Simulation summary

At the r²SCAN level, the 13 non-hydroxyl O atoms (those within 4 Å of the defect) at interstitial H (charge -1; as a hydroxyl; nearest metals Ga at 2.3 Å, Ga at 2.4 Å, In at 2.6 Å, Ga at 2.8 Å and Ga at 3.0 Å) in amorphous InGaO_x (In/Ga = 1/5) (remark: not checked against measurements; a learned potential made the glass; metals trap two of the electrons, and in HSE06 such forms are almost never as stable as charge +1; without the cell's charged background, about 0.2 eV higher per unit of positive charge) shows an average defect-induced change in the initial-state O 1s binding energy of the same atoms of -0.30 eV.
At the ωB97M-V//ωB97X-D3(BJ) level, gaseous GaBr2(NHMe2) (name: dibromo(dimethylamine)gallium) (remark: not checked against measurements) shows an adiabatic electron affinity (EA_a) of 2.48 eV.
According to ωB97X-D3(BJ), gaseous AlBr3(NHMe2)⁻ (doublet, anion of: tribromo(dimethylamine)aluminium) has a length of the shortest bond between central Al and ligand Br of 2.385 Å, a largest Al–Br separation between centre and ligand of 2.598 Å, an interatomic distance d(Al-N) of 2.085 Å, a smallest ∠(Br–Al–Br) of 100 °, a widest angle at aluminum between two Al–Br bonds of 156 ° and a minimum Br-Al-N angle of 82 °.
According to B2GP-PLYP-D3(BJ)//ωB97X-D3(BJ), gaseous AsH2(vinyl) (name: vinylarsine) (remark: not checked against measurements) has an ionisation energy (vertical) of 9.69 eV and a first adiabatic ionization energy of 8.76 eV.
According to ωB97M-V//ωB97X-D3(BJ), the removal of NiPr2 from gaseous AlCl2(NiPr2) to leave AlCl2 (remark: not checked against measurements) has a bond dissociation energy D_0 of 4.01 eV.
According to r2SCAN+rVV10, the clean m-HfO2(-111) surface with an adsorbed Ag_5 cluster (most stable structure located, not reacted with the substrate) (remark: this method missed its lab check) has a per-atom dissociation energy of the supported cluster into isolated adatoms of 1.01 eV, a detachment energy of one atom to an isolated adatom of 1.05 eV, an E_f/atom, referenced to the bulk metal of 1.18 eV, an E_b/n relative to isolated gas-phase atoms (positive = bound) of 1.99 eV and a dissociation energy into adsorbed 3-atom and 2-atom clusters of 0.91 eV.
According to optB88-vdW//rev-vdW-DF2, the surface dissociation step Al(C2H5)F* + * → Al(C2H5)* + F* on Al/Co-terminated CoAl(110) (remark: this method puts whole depositions too far uphill) has a reaction energy with each species adsorbed separately of 0.59 eV.
According to r²SCAN, an In atom (neighbours O at 2.08, 2.10, 2.13 and 2.33 Å; nearest metal Ga at 3.05 Å; 1.89 Å from the defect) with the most spin in its sphere at an O vacancy (charge +1; the missing O was bonded to 1 In and 2 Ga; nearest metals Ga at 1.7 Å, In at 1.9 Å, Ga at 2.6 Å, Ga at 3.3 Å and In at 3.4 Å) in amorphous In-Ga oxide (In:Ga = 1:1) (remark: a learned potential made the glass; this form is never the stable one in HSE06) has a l = 0 component of the spin population in the atom's PAW augmentation sphere of 0.068 electrons, a p-projected spin density integrated over the atomic PAW sphere of 0.083 electrons and a n_d↑ − n_d↓ in the atom's PAW sphere of 0.009 electrons.